* P-for-Si substitution at the bilayer-graphene/Pnma NiSi(010) coincidence interface, ground-state site, one solute per 1.13 nm², 4:21 surface-cell ratio, relative rotation 12.6°, graphene under 2.4% and 1% strain: r²SCAN+rVV10 (remark: an idealized interface, with no sites tried inside the graphene) distance between the phosphorus solute and its closest nickel neighbor 2.17 Å, distance between the phosphorus solute and its closest silicon neighbor 2.53 Å, QTAIM charge of the P solute -0.37 e, Voronoi atomic volume of segregated P 19.0 Å³